Calculated properties

Electrons in Cu$_{2}$SiSeS$_{2}$ in Imm2, no. 44 was studied in r²SCAN + SOC (remark: The undoped crystal's own electrons and holes change the coefficient by 10 μV/K or more up to 10¹⁸ per cm³ at 600 K and up to 10¹⁹ at 900 K, and the second set's often at heavier doping and lower temperature too. Those values hang on the gap, and on giving electrons and holes the same relaxation time. r2SCAN usually makes a gap too narrow. HSE06 gives these bands a gap of 1.26 eV), where its Seebeck coefficient at 600 K (doping 1e+18 per cm³) equals -393 μV/K, its Seebeck coefficient at 600 K (doping 1e+19 per cm³) equals -385 μV/K, its Seebeck coefficient at 600 K (doping 1e+20 per cm³) equals -203 μV/K and its Seebeck coefficient at 600 K (doping 1e+21 per cm³) equals -61 μV/K.

Within r²SCAN + SOC, electrons in SnBe$_{2}$GeAs$_{4}$ in I-4, no. 82 (remark: The undoped crystal's own electrons and holes change the coefficient by 10 μV/K or more up to 10¹⁸ per cm³ at 900 K, and the second set's often at heavier doping and lower temperature too. Those values hang on the gap, and on giving electrons and holes the same relaxation time. r2SCAN usually makes a gap too narrow. HSE06 gives these bands a gap of 1.19 eV) is found to have a Seebeck coefficient at 600 K (doping 1e+18 per cm³) of -568 μV/K, a Seebeck coefficient at 600 K (doping 1e+19 per cm³) of -372 μV/K, a Seebeck coefficient at 600 K (doping 1e+20 per cm³) of -193 μV/K and a Seebeck coefficient at 600 K (doping 1e+21 per cm³) of -83 μV/K.

Holes in WCu$_{2}$O$_{4}$ in P-1, no. 2 was studied in HSE06 + SOC (remark: The holes are so heavy that they may hop rather than move in bands, which the calculation assumes), where its Seebeck coefficient at 600 K (doping 1e+18 per cm³) equals 760 μV/K, its Seebeck coefficient at 600 K (doping 1e+19 per cm³) equals 562 μV/K, its Seebeck coefficient at 600 K (doping 1e+20 per cm³) equals 363 μV/K and its Seebeck coefficient at 600 K (doping 1e+21 per cm³) equals 158 μV/K.

Holes in BaAgP in P63/mmc was studied in HSE06 + SOC, where its Seebeck coefficient at 600 K (doping 1e+18 per cm³) equals 479 μV/K, its Seebeck coefficient at 600 K (doping 1e+19 per cm³) equals 285 μV/K and its Seebeck coefficient at 600 K (doping 1e+20 per cm³) equals 115 μV/K.

Electrons in Al$_{2}$Mg$_{2}$Se$_{5}$ in P-3m1, no. 164 was studied in HSE06 + SOC, where its Seebeck coefficient at 600 K (doping 1e+18 per cm³) equals -429 μV/K, its Seebeck coefficient at 600 K (doping 1e+19 per cm³) equals -251 μV/K, its Seebeck coefficient at 600 K (doping 1e+20 per cm³) equals -166 μV/K and its Seebeck coefficient at 600 K (doping 1e+21 per cm³) equals -86 μV/K.

Within r²SCAN + SOC, holes in Zn(HSO4)2 in P21/c is found to have a Seebeck coefficient at 600 K (doping 1e+18 per cm³) of 749 μV/K, a Seebeck coefficient at 600 K (doping 1e+19 per cm³) of 550 μV/K, a Seebeck coefficient at 600 K (doping 1e+20 per cm³) of 354 μV/K and a Seebeck coefficient at 600 K (doping 1e+21 per cm³) of 172 μV/K.

Within r²SCAN + SOC, holes in Ag$_{2}$BaSiTe$_{3}$Se in P1, no. 1 (remark: The undoped crystal's own electrons and holes change the coefficient by 10 μV/K or more up to 10¹⁹ per cm³ at 600 K and up to 10¹⁹ at 900 K, and the second set's often at heavier doping and lower temperature too. Those values hang on the gap, and on giving electrons and holes the same relaxation time. r2SCAN usually makes a gap too narrow. HSE06 gives these bands a gap of 0.55 eV) is found to have a Seebeck coefficient at 600 K (doping 1e+18 per cm³) of 98 μV/K, a Seebeck coefficient at 600 K (doping 1e+19 per cm³) of 230 μV/K and a Seebeck coefficient at 600 K (doping 1e+20 per cm³) of 96 μV/K.

Holes in GaIrRuTi in F-43m, no. 216 was studied in r²SCAN + SOC (remark: The undoped crystal's own electrons and holes change the coefficient by 10 μV/K or more up to 10¹⁹ per cm³ at 300 K, up to 10²⁰ at 600 K and up to 10²⁰ at 900 K, and the second set's often at heavier doping and lower temperature too. Those values hang on the gap, and on giving electrons and holes the same relaxation time. HSE06 gives these bands a gap of 0.52 eV), where its Seebeck coefficient at 600 K (doping 1e+18 per cm³) equals 30 μV/K, its Seebeck coefficient at 600 K (doping 1e+19 per cm³) equals 44 μV/K and its Seebeck coefficient at 600 K (doping 1e+20 per cm³) equals 101 μV/K.

Holes in Dion–Jacobson layered perovskite Nb$_{3}$Ca$_{2}$RbO$_{10}$ was studied in HSE06 + SOC, where its Seebeck coefficient at 600 K (doping 1e+18 per cm³) equals 789 μV/K, its Seebeck coefficient at 600 K (doping 1e+19 per cm³) equals 591 μV/K, its Seebeck coefficient at 600 K (doping 1e+20 per cm³) equals 392 μV/K and its Seebeck coefficient at 600 K (doping 1e+21 per cm³) equals 190 μV/K.

Within HSE06 + SOC, electrons in W$_{3}$CrO$_{12}$ in P1, no. 1 is found to have a Seebeck coefficient at 600 K (doping 1e+18 per cm³) of -792 μV/K, a Seebeck coefficient at 600 K (doping 1e+19 per cm³) of -593 μV/K, a Seebeck coefficient at 600 K (doping 1e+20 per cm³) of -395 μV/K and a Seebeck coefficient at 600 K (doping 1e+21 per cm³) of -198 μV/K.

Holes in Sr2ZnWO6 in Fm-3m was studied in HSE06 + SOC, where its Seebeck coefficient at 600 K (doping 1e+18 per cm³) equals 784 μV/K, its Seebeck coefficient at 600 K (doping 1e+19 per cm³) equals 586 μV/K, its Seebeck coefficient at 600 K (doping 1e+20 per cm³) equals 390 μV/K and its Seebeck coefficient at 600 K (doping 1e+21 per cm³) equals 205 μV/K.

Electrons in antiperovskite Mg$_{3}$AsN was studied in r²SCAN + SOC, where its Seebeck coefficient at 600 K (doping 1e+18 per cm³) equals -592 μV/K, its Seebeck coefficient at 600 K (doping 1e+19 per cm³) equals -395 μV/K, its Seebeck coefficient at 600 K (doping 1e+20 per cm³) equals -208 μV/K and its Seebeck coefficient at 600 K (doping 1e+21 per cm³) equals -70 μV/K.